DFT results

r²SCAN+rVV10 run on atomic Cl adsorbed on bare α-quartz SiO2(0001), closed by siloxane bridges, coverage 0.70 per nm² finished: deformation energy of the surface = 0.01 eV, interaction energy of the deformed adsorbate and surface = -0.23 eV, nonlocal dispersion term of the adsorption energy = -0.09 eV, zero-point energy change on adsorption = 0.01 eV